Simulation summary

DFT-r2SCAN gives a (010) slab of La4N2S3 [Pnnm] (outermost layer S, subsurface La) an outward relaxation of surface S atoms relative to the slab center of -0.12 angstrom.
r2SCAN+rVV10 predicts that ScPaTe4 [C2/m] has a single-layer electron affinity of 4.82 eV, a monolayer thickness excluding van der Waals radii of 3.50 angstrom, a lattice strain on going from bulk to free-standing monolayer of 0.2 %, an interlayer distance in the bulk crystal of 6.75 angstrom and a closest atomic contact between neighboring layers of 4.03 angstrom.